First-principles data

At the DFT (r2SCAN) level, trigonal strontium copper iron oxide (Sr3Cu2FeO9) (P-3m1) shows a resistivity times mean free path along worst axis of 147 ×10⁻¹⁶ Ω m².
At the DFT (r2SCAN) level, tetragonal erbium cobalt carbide (ErCoC) (P42/mmc) shows a resistivity times mean free path along worst axis of 83.2 ×10⁻¹⁶ Ω m².
According to DFT (r2SCAN), orthorhombic hafnium gallium silicide (Hf4GaSi3) (Pmm2) has a resistivity times mean free path along worst axis of 26.5 ×10⁻¹⁶ Ω m².
According to DFT (r2SCAN), ScPtSn (P-62c) has a resistivity times mean free path along worst axis of 55.1 ×10⁻¹⁶ Ω m².
According to DFT (r2SCAN), tetragonal intermetallic Zn3GaAl12 (P4/mmm) has a resistivity times mean free path along worst axis of 6.80 ×10⁻¹⁶ Ω m².
According to DFT (r2SCAN), monoclinic Sc2W2Si2C (C2/m) has a resistivity times mean free path along worst axis of 43.0 ×10⁻¹⁶ Ω m².
According to DFT (r2SCAN), tetragonal magnesium iron nickel carbide (MgFe2NiC) (P4/mmm) has a resistivity times mean free path along worst axis of 21.8 ×10⁻¹⁶ Ω m².
According to DFT (r2SCAN), triclinic intermetallic ZrMn3 (P1) has a resistivity times mean free path along worst axis of 60.6 ×10⁻¹⁶ Ω m².
At the DFT (r2SCAN) level, rhombohedral rubidium zinc beryllium fluoride (Rb2Zn3BeF12) (R-3m) shows a resistivity times mean free path along worst axis of 61.7 ×10⁻¹⁶ Ω m² and a spin polarisation of current of -100 %.
At the r2SCAN+rVV10 level, rhombohedral strontium zinc antimonide (SrZn3Sb3) (R-3) shows a resistivity times mean free path along worst axis of 109 ×10⁻¹⁶ Ω m².
According to DFT (r2SCAN), rhombohedral intermetallic YCu9Ag2 (R-3m) has a resistivity times mean free path along worst axis of 15.9 ×10⁻¹⁶ Ω m².
According to DFT (r2SCAN), orthorhombic intermetallic Sr2CoCuSn4 (Amm2) has a resistivity times mean free path along worst axis of 89.7 ×10⁻¹⁶ Ω m².
According to DFT (r2SCAN), tetragonal intermetallic IrCu2Zn (I-4m2) has a resistivity times mean free path along worst axis of 10.0 ×10⁻¹⁶ Ω m².
According to DFT (r2SCAN), hexagonal intermetallic Ti7Co3 (P63mc) has a resistivity times mean free path along worst axis of 26.3 ×10⁻¹⁶ Ω m².
At the DFT (r2SCAN) level, Y2Pt4InGa3 (P-4m2) shows a resistivity times mean free path along worst axis of 22.3 ×10⁻¹⁶ Ω m².
According to DFT (r2SCAN), tetragonal lanthanum manganese iridium phosphide (La2MnIr4P3) (P-4m2) has a resistivity times mean free path along worst axis of 40.8 ×10⁻¹⁶ Ω m².
According to DFT (r2SCAN), Cu3Au2Al (Cmmm) has a resistivity times mean free path along worst axis of 10.5 ×10⁻¹⁶ Ω m².
At the DFT (r2SCAN) level, ScNi5 (Cmmm) shows a resistivity times mean free path along worst axis of 18.7 ×10⁻¹⁶ Ω m² and a spin polarisation of current of 33 %.
At the DFT (r2SCAN) level, triclinic intermetallic Mg6Ni (P-1) shows a resistivity times mean free path along worst axis of 19.1 ×10⁻¹⁶ Ω m².
According to DFT (r2SCAN), orthorhombic intermetallic RuCuGa2 (Cmme) has a resistivity times mean free path along worst axis of 30.3 ×10⁻¹⁶ Ω m².
According to DFT (r2SCAN), orthorhombic intermetallic Sc2Pd5Ag (Pbam) has a resistivity times mean free path along worst axis of 23.6 ×10⁻¹⁶ Ω m².
At the DFT (r2SCAN) level, tetragonal intermetallic CaZnGaAl2 (I4mm) shows a resistivity times mean free path along worst axis of 64.4 ×10⁻¹⁶ Ω m².
At the DFT (r2SCAN) level, rhombohedral barium protactinium oxide (Ba3PaO6) (R-3) shows a resistivity times mean free path along worst axis of 177 ×10⁻¹⁶ Ω m² and a spin polarisation of current of -100 %.
At the DFT (r2SCAN) level, tetragonal intermetallic Mn3Pd12Al (P4/mmm) shows a resistivity times mean free path along worst axis of 11.1 ×10⁻¹⁶ Ω m² and a spin polarisation of current of 20 %.